[r2SCAN molecular dynamics] isolated h-BN monolayer, one impact of a neutral 5 eV Cl atom, perpendicular incidence, target point 0.1 Å from the highest B, line 0.10 Å from the top B atom and 1.38 Å from the top N atom, substrate at 0 K, depth zero at the host's highest atom and negative above it (remark: one trajectory, not a mean): projectile nearest-neighbour distance after 1.3 fs = 3.53 Å, projectile nearest-neighbour distance after 13.1 fs = 2.89 Å, projectile nearest-neighbour distance after 24.9 fs = 2.24 Å, projectile nearest-neighbour distance after 39.2 fs = 1.58 Å, projectile nearest-neighbour distance after 41.2 fs = 1.57 Å, projectile nearest-neighbour distance after 81.5 fs = 2.87 Å
[r2SCAN molecular dynamics] H:Si0.5Ge0.5(100)-2×1 with one terminal H on each of the two atoms of every dimer, one impact of a neutral 25 eV Ar atom, normal incidence, aimed 0.1 Å from the highest Si atom, on a line passing 0.50 Å from an H 1.4 Å above the top and 0.10 Å from an Si at the top, slab at 0 K (remark: one trajectory, not a mean): kinetic energy of the remaining atoms at the end of the simulation (465 fs) = 5.30 eV, increase in potential energy at the end of the 465 fs run = 11.43 eV, total energy absorbed by the damping that represents the bulk at the final time of 465 fs = 7.37 eV
[r2SCAN+rVV10] (2×1)-reconstructed Si(001) with all other surface sites left bare, band of the Si-H stretch of SiH bonded to Ge and two Si (one mode per cell) at the reacting site before the step H* + Cl* → HCl(g) (at the two atoms of one dimer (Si-H and Ge-Cl)), lateral cell size 2.4 nm² (remark: not checked against measurements): absolute IR intensity A per cell (E-field perpendicular to the surface) = 10 km/mol
[PBEsol ΔSCF on r2SCAN geometries] CaF2 (Fm-3m), hydrogen–yttrium defect pair (H_{i}–Y_{Ca}), charge 0, atom: Y with 1 H at 2.21 Å and 8 F at 2.28 to 2.40 Å, part of the defect (remark: such values missed their lab check, which had only other elements; less sure, as charge may have moved towards the hole): Y 3d core-level shift with respect to Y_Ca in the +1 charge state = -1.25 eV
[rev-vdW-DF2] clean Rh(111) surface, band of the antisymmetric deformation of CH3 bonded to C (mixed with the scissor of CH2 bonded to C and Rh; the lower in wavenumber of 2 such; one mode per cell) at the reacting site after the step ZnEt2 → ZnEt* + Et*, lateral cell size 1.0 nm² (remark: such values missed their lab check in r2SCAN+rVV10; the product may have lower forms): wave number (harmonic) = 1375 1/cm
[ωB97M-V/SMD//B3LYP-D4] the aqueous cleavage of the Si-N bond of SiF2-NH in the ring SiF2NH(SiH2NH)3 (a cluster model of silicon nitride) by H3PO4, 3 further explicit waters, etchant at 1 mol/L, an alternative to the lowest path found, associative path (remark: this method missed its lab check; ωB97M-V's Si-N barriers are far below those from measured etch rates): effective activation Gibbs energy at 25 °C (maximum rise above the lowest preceding minimum, reactants included) = 51.1 kJ mol⁻¹
[r2SCAN-D4/SMD//B3LYP-D4] aqueous reaction between the F⁻ anion and SiF3-CH2CH2SiH3 (a cluster analogue of SiC or SiCO) that breaks the Si–C linkage, associative pathway, 3 additional explicit waters, etchant concentration 1 mol/L (remark: this method missed its lab check): ΔG_RC relative to isolated reactants (T = 25 °C) = 26.4 kJ mol⁻¹, Gibbs energy of the first transition state relative to the separated reactants (Si-F forms and Si-O forms, 25 °C) = 86.0 kJ/mol, G(adduct intermediate) − G(separated reactants) at 25 °C = 15.5 kJ mol⁻¹, Gibbs free energy of TS2 (Si–C bond cleavage with H transfer) relative to the separated reactants at 25 °C = 103.5 kJ mol⁻¹, G(product complex) − G(separated reactants) at 25 °C = -113.4 kJ mol⁻¹
[r2SCAN] amorphous 1:1:2 indium-gallium-zinc oxide, O atom (bonded to 3 In and 1 Zn; to 3 In without the defect; 3.35 Å from the defect) at interstitial H (charge -1; as a hydroxyl; nearest metals Zn at 2.5 Å, Zn at 2.6 Å, Ga at 2.7 Å, In at 2.9 Å and Zn at 3.0 Å) (remark: not checked against measurements; a learned potential made the glass; metals trap two of the electrons, and in HSE06 such forms are almost never as stable as charge +1; includes a lasting rearrangement of the glass; without the cell's charged background, about 0.2 eV higher per unit of positive charge; with the core hole its sign may differ): initial-state O 1s binding energy relative to the average for oxygen in the defect-free film = 0.19 eV, initial-state oxygen 1s core-electron binding energy minus that of the same atom without the defect = 0.56 eV
[RPBE//r2SCAN+rVV10] Ge(100)-(2×1):I with one I on each dimer atom, etch step Cl2(g) → Cl (on a further I) + Cl (on the site's own Ge), with none of the surface's bonds parted, and I-I formed (the first reaction of Cl2 near the Ge-Ge dimer bond of (*Ge)2(*GeI)GeI), lateral cell area of 1.28 nm² (remark: r2SCAN+rVV10 missed its lab check on barriers; a lower path may exist; another bond may react more easily): activation barrier relative to the adsorbed state = 1.62 eV, E_TS relative to the separated reactants = 1.69 eV, reverse barrier = 0.43 eV, highest overall barrier between any state and a later state on the energy profile = 1.69 eV
[r2SCAN molecular dynamics] WSe2, W recoil, 2H, PKA with 6 Se neighbours, 150 atoms, T = 0 K, r2SCAN+rVV10 lattice, direction [1 -0.71 -0.29 -0.73], 24° from the closest bond vector, passing 1.0 Å from the Se atom 2.3 Å ahead (remark: not checked against measurements; from the kinematics of one head-on collision with a free atom): kinematic threshold energy E_th of incident Xe ions for any lasting lattice damage = 26.7 eV, minimum electron kinetic energy to reach the recoil threshold for any residual lattice damage = 1070 keV
[rev-vdW-DF2] bare Pt(111) surface, ordered monolayer of the phosphonic acid C6H7O3P (R-PO(OH)2 → RPO3* + H2, R = phenyl), 5 molecules per square nanometre, with 2 in the computational cell (remark: this kind of calculation missed its lab check): SAM thickness (uncoated surface's top atom to molecules' top atom, H atoms excluded) = 7.1 Å
[r2SCAN with half a core hole] a-InGaZnO4 (cooling rate 3 K/ps), O atom (neighbours Zn at 1.98 Å (which has 4 O), In at 2.08 Å (5 O), In at 2.13 Å (5 O), In at 2.54 Å (4 O); 3.09 Å from the defect) at an O vacancy (charge 0; the missing O was bonded to 3 In; nearest metals In at 1.9 Å, In at 2.0 Å, In at 2.1 Å, Zn at 2.9 Å and Ga at 3.4 Å), 1 eV broadening, energies calibrated against the measured ZnO peak (remark: such values missed their lab check; a learned potential made the glass): onset energy of the oxygen K-edge NEXAFS spectrum at the 0.25 Mb level = 530.87 eV, O K-edge absorption centroid position in the 528–548 eV window = 538.19 eV, O K-edge NEXAFS peak position (1st of 4) = 532.3 eV, O K-edge XAS peak position (peak 2 of 4) = 535.0 eV, energy of the 3rd of 4 peaks in the O K-edge XAS spectrum = 537.8 eV, position of the 4th of 4 absorption peaks at the O K edge = 541.1 eV
[TASK] Si on Ga's site with added H near the interface of Al2O3 on GaN(0001), 3.5 Å into the GaN from interface 1, the Ga face, (0001), of GaN against Al2O3 (remark: one site in one model; the passivant doesn't stay bonded at the defect; its depth differs with its charge; the same calculation in HSE06 missed its lab check): Fermi level position above the GaN VBM where the stable charge state changes between +2 and 0 = 2.15 eV
[PBEsol] SiO2(101) (α-cristobalite, 4.9 single silanols/nm²), band of the Si-O stretch of OH bonded to Si (mixed with the bend of OH bonded to Si; motion of the slab's own bonds; the lower in wavenumber of 2 such; one mode per cell) at the reacting site after the step O-HfCl3* + H2O2 → O-HfCl2(OOH)* + HCl (earlier: HfCl4 binds at O-H and loses Cl as HCl), lateral cell size 1.6 nm² (remark: such values missed their lab check in r2SCAN+rVV10; the product may have lower forms): wave number (harmonic) = 904 1/cm
[PBEsol on HSE06 geometries] HfO2 (Pca2_1), vacancy–lanthanum defect pair (V_{O}–La_{Hf}), charge 0, spin 1/2, on the O site with 3 Hf at a mean 2.10 Å, about C1 symmetry, nucleus: O with 3 Hf at 2.03 to 2.24 Å, 4.01 Å from the atom with the most spin (remark: the electron may be partly the host's own): ¹⁷O Fermi contact term = -6.07 MHz, ¹⁷O anisotropic hfi parameter (A∥ − a)/2 = -1.65 MHz, ¹⁷O C_Q = 1.62 MHz, local spin population from Voronoi analysis = 0.033 electrons
[TASK on r2SCAN+rVV10 geometries] 2H-MoTe2 (P63/mmc) with a substitutional Nb_Mo density of 2.6×10²⁰ cm⁻³ (2% of the Mo sublattice), ordered uncharged dopants in a bulk layered crystal, r2SCAN+rVV10-optimized lattice of the undoped material, spin-orbit effects ignored (remark: not checked against measurements): dopant-induced VB edge shift (host-core reference) = 0.033 eV, retained spectral weight at the valence band maximum (VBM) = 96 %, Nb-projected weight of the valence-band edge = 2.5 %, doping-induced conduction band edge shift (aligned at the host cores) = 0.012 eV, unfolded spectral weight of the conduction band minimum = 99 %, Nb share of the CB edge = 0.4 %
[r2SCAN] amorphous In-Ga-Zn oxide (In:Ga:Zn = 1:3:2), Ga atom (bonded to 5 O; 3.73 Å from the defect) at an O vacancy (charge 0; the missing O was bonded to 1 In and 2 Ga; nearest metals Ga at 1.6 Å, Ga at 1.8 Å, In at 2.5 Å, Ga at 3.0 Å and Zn at 3.2 Å) (remark: such values missed their lab check; a learned potential made the glass): gallium-71 quadrupolar coupling C_Q = 6.1 MHz, electric field gradient asymmetry parameter = 0.11
[r2SCAN] amorphous In2O3, In atom (neighbours O at 2.09, 2.19, 2.21, 2.22 and 2.29 Å; H at 1.87 Å; nearest metal In at 3.02 Å; 1.87 Å from the defect) at an O vacancy with one H 2.6 Å away (charge -1; as H on metal; the missing O was bonded to 4 In; the metals nearest to the vacant site are In at 1.8 Å, In at 2.1 Å, In at 2.3 Å, In at 3.0 Å and In at 3.9 Å) (remark: such values missed their lab check, which had only other elements; a learned potential made the glass; it may ionize in a larger cell; metals trap two of the electrons, and in HSE06 such forms are almost never as stable as charge +1): ¹¹⁵In C_Q = 234 MHz, electric field gradient asymmetry parameter = 0.12
[r2SCAN] oxygen vacancy with incorporated hydrogen near the interface between amorphous ZrO2 and the amorphous SiO2 beneath it, at a depth of 1.2 Å in amorphous ZrO2 from interface 1 (remark: one site in one model; not checked against measurements): binding energy (positive if bound) relative to interstitial H 4.6 Å into the amorphous ZrO2, Fermi level at the CBM of amorphous ZrO2 = -0.34 eV
[HSE06] ZrHfO4 (Pc), scandium–nitrogen defect pair (Sc_{Hf}–N_{O}), polar orthorhombic phase, Hf and Zr in alternate (001) planes, charge +1, spin 1/2, on the O site with 2 Hf and 1 Zr at a mean 2.11 Å, about C1 symmetry, nucleus: O with 2 Zr at 2.04 to 2.15 Å and 1 Hf at 2.09 Å, 2.58 Å from the atom with the most spin: l = 1 component of the spin population in the atom's PAW sphere = 0.024 electrons
[r2SCAN ΔSCF on r2SCAN+rVV10 geometries] clean TiN(100), surface Ti atom (bonded to 5 N, and to Si of the adsorbate; level with the adsorbate-free surface's top heavy atom) beside the adsorbed product of the step SiH4 → SiH3* + H*, surface concentration Γ = 0.86 nm⁻² (remark: its lab check passed, but had no case like this; the program warned about the relaxation's electronic state; the product may have lower forms): ΔBE(Ti 2p3/2) vs. the substrate peak = 0.15 eV, Ti 2p3/2 initial-state shift vs. the substrate line = 0.12 eV, final-state contribution to the Ti 2p3/2 core-level shift relative to the substrate peak = 0.03 eV
[rev-vdW-DF2 on r2SCAN+rVV10 geometries] hydrogenated amorphous silicon carbon nitride (SiCN:H) with 21 at.% H (model composition Si46N32C26H28), reaction Si-H + HBr → Si-Br + H2 of one molecule with one Si-H bond, for a representative 1.49 Å bond between the Si under attack (bound to 1 H, 1 N, 2 C) and the leaving-group H (bound to 1 Si) (remark: barely checked against measurements; the glass is a bond-switching model; this glass's gap and easiest reactions may be those of defects; probably about 0.2 eV too low, to judge by coupled cluster on molecules): transition-state energy relative to the gas-phase molecule and pristine glass = 1.74 eV, barrier to reaction from the molecule's energetically most favourable state beside the bond = 0.38 eV
[r2SCAN] amorphous 2:3:1 indium-gallium-zinc oxide, hydroxyl's O at interstitial H (charge +1) (remark: such values missed their lab check; a learned potential made the glass; some sites aren't minima in HSE06; some sites include a lasting rearrangement of the glass): mean magnitude of the ¹⁷O quadrupolar coupling constant C_Q over 34 sites = 5.58 MHz, lower end of the range of ¹⁷O C_Q magnitudes across 34 sites = 3.47 MHz, largest absolute ¹⁷O quadrupole coupling constant C_Q among 34 sites = 7.67 MHz, spread (1 s.d.) in the absolute value of the nuclear quadrupole coupling constant C_Q of ¹⁷O among 34 sites = 0.83 MHz, magnitude of the ¹⁷O quadrupole coupling constant C_Q (e²qQ/h), mean of 4 sites bonded to 2 Ga = 5.88 MHz, average absolute ¹⁷O quadrupole coupling constant C_Q for the 3 sites where O is bonded to 2 In and 1 Zn = 4.25 MHz
[DD-r2SCAN] β-Ga2O3 (C2/m), lithium–hafnium defect pair (Li_{Ga}–Hf_{Ga}), most stable configuration of each charge state (remark: not checked against measurements): (0/−) CTL above the VBM = 1.95 eV, pressure coefficient of the (0/-1) transition level relative to the valence band maximum = -2 meV/GPa, pressure coefficient of E_C − ε(0/-1) = 47 meV/GPa
[r2SCAN] regular Si-Si bond with added H and OH near the interface of Si4O5N2 on Si(001), at a depth of 0.1 Å in amorphous Si4O5N2 from interface 2 (remark: one site in one model; a lower state of another sort isn't counted; a lower structure may be missing; its depth differs with its charge; not checked against measurements): binding energy (positive if bound) relative to a free H atom and a free OH radical (charge 0 before and after) = 5.69 eV, binding energy (positive if bound) relative to a free H atom and a free OH radical (Fermi level at the VBM of Si) = 5.69 eV, binding energy (positive if bound) relative to a free H atom and a free OH radical (Fermi level at mid-gap of Si) = 5.69 eV, binding energy (positive if bound) relative to a free H atom and a free OH radical (Fermi level at the CBM of Si) = 5.69 eV
[optB88-vdW//rev-vdW-DF2] MoSi2(112) surface reaction SiH3Cl* → SiH3* + Cl* (tetragonal structure, Si-terminated slab, 8.1 at./nm² of preadsorbed Cl), simulation cell of 1.24 nm² in the surface plane (remark: the same calculation in rev-vdW-DF2 missed its lab check on clean surfaces' barriers; the surface itself rearranges; the layer has a lower arrangement that the search missed; may include a further rebuilding of the surface): forward barrier E_a,fwd, referenced to the adsorbed reactant = 2.51 eV
[r2SCAN+rVV10] hydroxylated α-Al2O3(0001) (15.3 bridging OH/nm²), band of the antisymmetric deformation of CH3 bonded to Al (10 modes per cell) at the reacting site after the step O-SiMe3* + Al2Me6 → O-Al2Me5* + SiMe4 (earlier: SiMe3(NMe2) binds at O-H and loses NMe2 as HNMe2), lateral cell size 1.4 nm² (remark: not checked against measurements; the product may have lower forms): absolute IR intensity A per cell (E-field perpendicular to the surface) = 7.4 km/mol
[PBEsol ΔSCF on r2SCAN+rVV10 geometries] clean W(110) surface, Cl atom (bonded to 3 W of the surface; one of 3 alike) of reacted PCl3 (split into P (on W) and 3 × Cl (on W)), surface concentration Γ = 0.88 nm⁻² (remark: not checked against measurements; other products may be lower): Cl 2p3/2 binding energy shift relative to Cl bonded to P in gas-phase PCl3 (work function of the adsorbate-free surface added) = -1.84 eV
[r2SCAN] baddeleyite (ZrO2), carbon interstitial (C_{i}), μ_tot(q = +3) = 1 μB, μ_tot(q = +2) = 0 μB, q = +2 in a metastable atomic configuration (remark: one charge is never the lowest (negative U); the host also self-traps holes; such barriers missed their lab check, and real ones can be far lower): hole capture barrier from Marcus theory (initial charge state +2) = 0.00 eV
[HSE06] C-type Y2O3, vacancy–nitrogen defect pair (V_{Y}–N_{O}), charge +1, spin 1/2, on the Y site with 6 O at a mean 2.28 Å, about C1 symmetry, nucleus: O with 4 Y at 2.27 to 2.33 Å, 3.84 Å from the atom with the most spin, mean of 2 alike: ¹⁷O Fermi contact term = -1.73 MHz, ¹⁷O anisotropic hfi parameter (A∥ − a)/2 = -1.06 MHz, ¹⁷O C_Q = -0.81 MHz, asymmetry parameter η = 0.78, local spin population from Voronoi analysis = 0.006 electrons, l = 1 component of the spin population in the atom's PAW sphere = 0.004 electrons
[rev-vdW-DF2//r2SCAN+rVV10] SiH3(NMe2) adsorbed on graphite(0001), coverage 0.77 per nm², intact (remark: not checked against measurements): ΔE_ads (negative means binding) = -0.48 eV
[r2SCAN] Co interstitial in a-TeO2, charge +3 e, most stable site in each amorphous cell, cell-averaged (remark: this method missed its lab check; a learned potential made the glass): distance from Co to its nearest neighbor = 1.81 Å